DFT results

ZrHfN<sub>2</sub> (P-6m2) / PET-OMat-S (machine-learned potential) / K<sub>0</sub> 237 GPa
WMoAgAl<sub>5</sub> (P4/mmm) / PET-MAD-S 1.6 (machine-learned potential) / K<sub>0</sub> 143 GPa
In<sub>2</sub>GaAlSe<sub>6</sub> (Cm) / MACE-MPA-0 (machine-learned potential) / K<sub>0</sub> 46 GPa
K<sub>2</sub>TeCl<sub>6</sub> (Fm-3m), fixed Tl<sub>2</sub>TeCl<sub>6</sub> cell / LDA / K<sub>0</sub> 26 GPa
CdZn<sub>2</sub>Se<sub>3</sub> (P6<sub>3</sub>mc) / PET-OMat-S (machine-learned potential) / K<sub>0</sub> 50 GPa
Hf<sub>3</sub>NbN<sub>4</sub> (C2/c) / PET-MAD-S 1.6 (machine-learned potential) / K<sub>0</sub> 231 GPa
InP (P6<sub>3</sub>/mmc) / SevenNet-l3i5 (machine-learned potential) / K<sub>0</sub> 68 GPa [lab value: InP (cubic, F-43m): bulk modulus = 71 GPa]
CaSnHf<sub>2</sub>O<sub>6</sub> (P4/mmm) / SevenNet-l3i5 (machine-learned potential) / K<sub>0</sub> 166 GPa